compound, symmetry, system, theory, remark, highest optical phonon frequency at Γ [cm^-1]
ScAgCd2, Fm-3m, -, SevenNet-l3i5 (machine-learned potential), without LO-TO splitting, 159
SnZn4Se2Te3, R3m, -, PET-MAD-S 1.6 (machine-learned potential), doubtful: it relaxed to a cell whose proportions differ from the given one's by over 8%; without LO-TO splitting, 237
MoTiCSi, R3m, -, PET-MAD-S 1.6 (machine-learned potential), without LO-TO splitting, 627
Au₂ZnSiS₄, I4̄, -, DFT (PBEsol), without LO-TO splitting, 468
CsNa₂SbSe₄, I4̄2m, -, DFT (PBEsol), without LO-TO splitting, 250
GaAlPAs, Pmm2, at 3 GPa, DFT (PBEsol), without LO-TO splitting, 444
ordered Sn₀.₀₆₂₅Ge₀.₁₂₅Si₀.₈₁₂₅, P4̄2m, -, DFT (PBEsol), without LO-TO splitting, 488
MgPb₅Se₂Te₄, P3m1, -, GAM, without LO-TO splitting, 187